Computed values

## clean NiSi(010) (Pnma setting, b the shortest axis), reaction BuSH → C4H9S* + H* (by C-H scission; BuSH = butanethiol), in-plane cell area 1.13 nm²
RPBE//r2SCAN+rVV10 results
remark: not checked against measurements; the slab has a lower form
ΔE$_{rxn}$ (separated reactants → adsorbed products): 1.08 eV

## a shorted capacitor of tetragonal (P4mm) PbTiO3 (001) between SrO-ended SrRuO3(001) electrodes, 17 cation planes thick, ending in TiO2, at -1% biaxial strain, cubic perovskite SrRuO3 strained to fit the film, abrupt single-domain model
r2SCAN+rVV10 results
remark: not checked against measurements; carriers spilled into the film in r2SCAN+rVV10, so barriers and fields reflect a pinned band edge, not the interface
out-of-plane zero-field polarization of the structure at the film center: 55.9 μC/cm2

## gas-phase dissociative electron attachment e⁻ + MoCl(NCMe) → Mo(NCMe)⁻ + Cl, NCMe: acetonitrile
ωB97M-V//ωB97X-D3(BJ) results
remark: not checked against measurements; a ground state's spin is unsure
thermodynamic energy threshold E$_{thr}$ at 0 K: 3.97 eV

## the aqueous reaction HCl + Si(OH)2(GeH3)2 → SiCl(OH)2(GeH3) + GeH4, undissociated molecules at 1 mol/L in pure water, no explicit solvent
DLPNO-CCSD(T)/CBS//B3LYP-D4 plus ωB97M-V/SMD solvation results
remark: checked against only a few measurements
ΔG at 25 °C: -100.9 kJ mol⁻¹

## complex of AlH(CH$_3$)$_2$ with atomic hydrogen that precedes the gas-phase abstraction yielding AlH(CH$_2$)(CH$_3$) and H$_2$, doublet state
PW6B95-D3(BJ)//ωB97X-D3(BJ) results
remark: not checked against measurements
H(298 K) − ΣH(free reactants, 298 K): -44.9 kJ mol⁻¹

## gaseous PdOF, name: fluorooxopalladium
CCSD(T)//ωB97X-D3(BJ) results
remark: not checked against measurements
vertical IP: 11.20 eV
IE_ad: 11.11 eV
vertical electron affinity (VEA): 3.06 eV
EA (adiabatic): 3.13 eV
VDE (anion): 3.22 eV

## the aqueous cleavage of the Si-O bond of SiH2(OH)-OSiH3 (a cluster model of hydrogen silsesquioxane) by H3PO4, 3 further explicit waters, etchant at 1 mol/L, an alternative to the lowest path found, associative path
PBE0-D3(BJ)/SMD//B3LYP-D4 results
remark: this method missed its lab check
effective activation Gibbs energy at 25 °C (maximum rise above the lowest preceding minimum, reactants included): 63.3 kJ mol⁻¹

## a-Si$_3$N$_4$ surface bearing 4.3 NH$_2$ groups and 4.3 NH groups per nm², 1,3-diisopropylimidazol-2-ylidene adsorbed, cell footprint 2.33 nm², gas pressure set to 10 Pa
transition-state theory on rev-vdW-DF2//r2SCAN+rVV10 results
remark: not checked against measurements; one patch of a glass that a learned potential made; the slab has a lower form
base-10 logarithm of the equilibrium fractional coverage of the intact adsorbate at 250 °C, without reactions: -4.4

## one Pt atom on a free-standing graphene membrane with a F-terminated nanopore made by removing one six-membered ring, with 6 rim atoms bearing one F each
r2SCAN+rVV10 results
remark: not checked against measurements; a trap on the path costs more to leave
through-plane migration barrier across the sheet from the landing site: 2.13 eV

## amorphous SiO2 with 4.1 OH per nm², Mo atom (bonded to O and 4 Cl, and to O of the surface) of intact adsorbed MoOCl4, coverage 0.69 per nm²
HSE06 ΔSCF on r2SCAN+rVV10 geometries results
remark: its lab check passed, but had no case like this; one small patch, and a learned potential made the glass; the surface is metastable, as it has a lower form; its calibration, in a metal, may not carry over; less sure, as electrons probably drifted into a level that the hole pulls down; functionals disagree widely; less sure for a transition metal in a compound
binding energy E$_b$ of the molybdenum 3d5/2 level with respect to the vacuum level of the surface without adsorbates (calibrated to one measured line): 239.94 eV

## Co at the Σ3 (111)[1-10] symmetric tilt grain boundary in bcc Nb, most stable interstitial site, one solute atom per 0.76 nm²
DFT (r2SCAN) results
remark: this method missed its lab check; a lower structure of the clean boundary exists
segregation energy ΔE$_{seg}$ from a bulk Nb substitutional site (negative if bound): -0.94 eV

## Si(100)-(2×1), with one Cl on each dimer atom, etch step (*Ge)SiCl3 + Cl(g) → *Ge• + SiCl4(g) (Cl• breaking the last Si-Ge back bond, from the Si side; once the site has reacted with 2 Cl2; Ge in place of two of the site's Si neighbours), 1.18 nm² cell
transition-state theory on RPBE//r2SCAN+rVV10 results
remark: r2SCAN+rVV10 missed its lab check on barriers; includes the strain of a crowded layer; semilocal DFT tends to lower or remove radicals' barriers
log10 of the rate coefficient in s⁻¹ for crossing the activation barrier from the adsorbed state, 25 °C: 6.0
log10 of the rate coefficient in s⁻¹ for crossing the activation barrier from the adsorbed state, 250 °C: 8.8

## hydrogenated amorphous silicon carbonitride (SiCN:H) with 21% H (modelled as Si46N32C26H28), one triplet O2 molecule, at one cell's lowest site, centred 2.49 Å from the nearest atom of the undisturbed glass, closest contact O to H 2.44 Å, at rest
r2SCAN+rVV10 results
remark: the glass is a bond-switching model; the search can miss sites where the gas takes an electron or reacts; for the intact gas, which may also react with the glass
molecular Bader charge: -0.06 e
spin moment on the molecule normalized to the free-molecule value: 0.98
separation of the bonded atoms in the molecule: 1.228 angstrom
maximum atomic displacement of the glass: 0.09 angstrom
E$_{strain}$ (glass): 0.00 eV

## indium gallium zinc oxide (InGaZnO$_4$) in P2/m, Hf–vacancy complex (Hf$_{In}$–Va$_{Zn}$), Ga and Zn ordered in rows, charge 0, spin 1/2, on the In site with 6 O at a mean 2.19 Å, about C1 symmetry, nucleus: Ga with 4 O at 1.84 to 1.88 Å, 2.42 Å from the atom with the most spin
hybrid DFT (HSE06) results
remark: this charge is never the stable one; the isotropic part lacks core polarization
isotropic hyperfine parameter a(⁶⁹Ga): -55.4 MHz
b(⁶⁹Ga) (axial hf term, A∥ = a + 2b): 1.03 MHz

## a single Ni adatom on two layers of pseudomorphic Ni on Co(0001)
RPBE results
remark: the added element's arrangement is assumed
nearest-neighbour distance to Ni at the preferred adsorption site: 2.32 angstrom
perpendicular height over the clean surface's highest atom, in the most favorable site: 1.80 angstrom
net atomic charge from Bader analysis at the most stable site: 0.08 e
abs(m$_s$) of the adatom from Hirshfeld partitioning, lowest-energy adsorption site: 0.95 μB
energy cost of moving from the fcc to the hcp hollow: -0.002 eV

## non-crystalline Ga-Zn oxide of metal composition Ga:Zn = 1:1, Ga atom (neighbours O at 1.79, 1.86, 1.89 and 1.90 Å; nearest metal Ga at 2.96 Å; 5.03 Å from the defect) at an O vacancy (charge +1; the missing O was bonded to 1 Ga and 2 Zn; nearest metals Zn at 1.6 Å, Zn at 2.0 Å, Ga at 2.8 Å, Ga at 3.2 Å and Ga at 3.4 Å)
HSE06 on r2SCAN geometries results
remark: a learned potential made the glass; this form is never the stable one in HSE06
l = 0 component of the spin population in the atom's PAW augmentation sphere: 0.002 electrons
p-electron spin moment of the atom within its PAW sphere: 0.002 electrons
net spin of d character in the atom's projector augmented-wave sphere: 0.000 electrons

## ordered Sc$_{0.125}$Al$_{0.875}$N in Cm, Ag on the Sc site, atomically ordered alloy
DFT (r2SCAN) results
d$_{NN}$(Ag–N) at q = +2: 2.08 angstrom
distance of the Ag atom from the lattice site, charge +2: 0.02 angstrom
d$_{NN}$(Ag–N) at q = +1: 2.11 angstrom
distance of the Ag atom from the lattice site, charge +1: 0.05 angstrom
d$_{NN}$(Ag–N) at q = -1: 2.12 angstrom
distance of the Ag atom from the lattice site, charge -1: 0.13 angstrom

## AlHF$_2$/Ru(0001)
detailed balance with unit sticking on optB88-vdW//rev-vdW-DF2 results
remark: the same calculation in rev-vdW-DF2 missed its lab check on binding energies
base-10 logarithm of the desorption rate constant in s⁻¹ at 200 °C: -7.7
base-10 logarithm of the desorption rate constant in s⁻¹ at 300 °C: -3.5
base-10 logarithm of the desorption rate constant in s⁻¹ at 400 °C: -0.6

## substitutional Cl on the Si sublattice at the Σ5 (310)/[001] STGB in fluorite NiSi$_2$, most stable solute configuration, Γ = 1/0.92 atoms/nm²
DFT (r2SCAN) results
shortest Cl-Si distance from the solute: 2.15 angstrom
shortest Cl-Ni distance from the solute: 2.18 angstrom
Bader charge of the Cl solute: -0.75 e
Voronoi cell volume of the Cl solute: 19.9 Å³

## the gas-phase dissociation InCl2(NHtBu) → InCl2 + NHtBu
ωB97M-V//ωB97X-D3(BJ) results
remark: not checked against measurements
0 K bond dissociation energy: 2.75 eV

## clean InN (10$\bar{1}$0) facet, neutral C atom on N's site, in-plane supercell area 1.61 nm²
RPBE//r2SCAN+rVV10 results
remark: r2SCAN+rVV10 missed its lab check
ΔE$_{seg}$ from layer 6 to the surface layer, negative when the atom prefers the surface layer: -0.42 eV
segregation energy from the sixth atomic layer to the second atomic layer, negative if favourable: -0.39 eV
energy change on moving the atom from the sixth layer to the third layer: -0.11 eV
energy change on moving the atom from the sixth to the fourth layer: -0.11 eV

## Ga-doped anatase TiO$_2$ with 4 Ga substituting for Ti and 2 oxygen vacancies per 8 formula units, lowest-energy config. found, stress σ = 0, s.g. P1
r2SCAN+rVV10 results
remark: not checked against measurements; the anatase cell is probably only metastable; the anatase cell is partly reconstructed
O weight at the valence band maximum (VBM): 0.94
titanium character of the conduction-band-edge states: 0.87
gallium character of the conduction-band-edge states: 0.07
oxygen character of the conduction-band-edge states: 0.06

## the reaction Mo(PhEt)2* → Mo(cyclo[C(CHCH3)CHCHCHCHCH])(PhEt)* + H* on Mo(321), PhEt: ethylbenzene
rev-vdW-DF2 results
remark: this method missed its lab check
energy barrier for the surface reaction from the adsorbed initial state: 0.42 eV
saddle-point energy with respect to the gaseous reactant: -5.33 eV

## gaseous Ta(NtBu)(NMe2)3, name: (tert-butylimido)tris(dimethylamido)tantalum
binary-encounter-Bethe (BEB) theory on Hartree-Fock orbitals with an ωB97M-V threshold results
remark: not checked against measurements; Hartree-Fock's electronic state may differ from DFT's
electron-impact total ionization cross section (TICS) at 8 eV: 0.125 Å²
electron-impact total ionization cross section (TICS) at 10 eV: 0.772 Å²
electron-impact total ionization cross section (TICS) at 12 eV: 2.20 Å²
electron-impact total ionization cross section (TICS) at 15 eV: 5.39 Å²
electron-impact total ionization cross section (TICS) at 20 eV: 13.8 Å²
electron-impact total ionization cross section (TICS) at 30 eV: 26.6 Å²

## baddeleyite-type HfO$_2$, C–W complex (C$_{O}$–W$_{Hf}$), charge 0, at a 3-fold site of O, C1 symmetry, atom: the defect's C, with 1 W, 2 Hf and 4 O as neighbours
DFT (r2SCAN) results
largest wavenumber from the one-atom partial Hessian (rest of the lattice frozen): 1088 cm⁻¹
Einstein-oscillator wavenumber ν̃_E for one atom vibrating along its second-stiffest axis in an otherwise rigid lattice: 587 cm⁻¹
Einstein wavenumber along the softest principal axis (all other atoms fixed): 361 cm⁻¹

## the aqueous cleavage of the Si-O bond of Si(OH)2F-OSi(OH)3 (a cluster model of SiO2) by HF with acetic acid, 3 further explicit waters, etchant at 1 mol/L, its parts already together, an alternative to the lowest path found, associative path
ωB97M-V/C-PCM//B3LYP-D4 results
remark: this method missed its lab check
effective activation Gibbs energy at 25 °C (maximum rise above the lowest preceding minimum, reactants included): 53.8 kJ mol⁻¹

## Pd in Fm$\bar{3}$m, (111) ISF, ε$_∥$ = −2% (biaxial, in-plane, tension positive)
PBEsol on r2SCAN geometries results
remark: not checked against measurements
fault energy per unit area: 140 mJ/m²

## clean InP(110), reaction AsH3(g) → AsH2* + H* (dissociative adsorption; AsH2 goes to the In atom and H to the P atom) at two bonded surface atoms (bare In and bare P), 1.47 nm² cell
r2SCAN+rVV10 results
outward dipole change Δμ per cell (TS − initial surface): 0.13 e Å
change in the cell's outward dipole (with the products adsorbed, from the surface before the step): -0.08 e Å

## zinc blende Al0.67Sc0.33N with Zn on 4.17% of the cation sites and Ti on 4.17% of the cation sites, stress-free, one quasi-random Al28Sc16Ti2Zn2N48 cell
r2SCAN+rVV10 results
cell volume divided by the number of cation sites: 23.52 Å³

## Si$_3$N$_4$/Al$_{0.25}$Ga$_{0.75}$N stack with interfaces on the polar Al$_{0.25}$Ga$_{0.75}$N faces, Si atom (bonded to 3 N at 1.73 to 1.76 Å and 1 Si at 2.62 Å; 1.6 Å from the defect's centre; 4.0 Å into the amorphous Si3N4 from the interface at the metal face (0001) of Al0.25Ga0.75N) at an N vacancy (charge +1; 3.4 Å into the amorphous Si3N4 from the interface at the metal face (0001) of Al0.25Ga0.75N) in a stack
hybrid DFT (HSE06) results
remark: one small model of the interface
IAO atomic charge of silicon in the electronic ground state: 1.11 e

## pristine α-Al$_2$O$_3$(0001), ordered monolayer of the thiol C11H25NS (R-SH → RS* + H*, R = 11-aminoundecyl, H* on a surface anion), 3.41 molecules per square nanometre, with 2 in the computational cell
optB88-vdW on rev-vdW-DF2 geometries results
remark: not checked against measurements
ΔE$_{rxn}$ per molecule (vs uncoated surface + gas, negative if favourable): -2.79 eV

## Y-doped ferroelectric ZrO$_2$ (Pca21, 12.5% cation substitution, 3.12% of O sites vacant for charge compensation) with dopants filling adjacent (001) cation planes one after another, fully relaxed Zr$_{28}$Y$_4$O$_{62}$ supercell
hybrid DFT (HSE06) results
remark: not checked against measurements; the polar phase is strongly distorted
a-axis length: 5.234 angstrom
cell parameter b: 5.108 angstrom
lattice constant c: 5.138 angstrom